- orthorhombic CaB2C6 (Fmm2), (010) surface plane: RPBE adsorption energy of H by RPBE 0.00 eV
- monoclinic magnesium hafnium nitride MgHf5N6 (C2/m): RPBE adsorption energy of H by RPBE -0.44 eV